DFT results

Within LAK on r2SCAN geometries, a Zn atom (bonded to 4 O; 3.77 Å from the defect) at interstitial H (charge -1; as H on metal; nearest metals Ga at 1.7 Å, Zn at 1.9 Å, Ga at 2.4 Å, Ga at 2.6 Å and Ga at 3.2 Å) in a-InGaZnO4 obtained at a quenching rate of 3 K ps⁻¹ (remark: such values missed their lab check; a learned potential made the glass; usually not the lowest form at this charge) is found to have a nuclear quadrupole coupling constant C_Q of ⁶⁷Zn of 15.3 MHz.